Task: estimate the GGA-PBE result for the rhombohedral ordered Cd0.5Zn0.5Se0.25Te0.75(11-20) surface (space group R3m) (8.9 Å film).
Answer: ionization potential 5.4 eV

Q: What does r2SCAN+rVV10 give for a two-dimensional (2D) nanosheet of rhombohedral SnBiSbTe4 (space group R-3m) (1 layer) (remark: doubtful)?
A: The ionization potential is 5.0 eV.

Q: What does PBE0@PBE give for the (11-20) surface of PbSnSSe (space group R3m) (8.4 Å film)?
A: The ionization potential is 5.1 eV.

Task: estimate the r²SCAN result for the β-cristobalite SiO2(110) surface (space group I-42d) (7.1 Å film).
Answer: ionization potential 8.5 eV
In experiments on SiO2 (amorphous), the ionisation energy is 9.4 eV.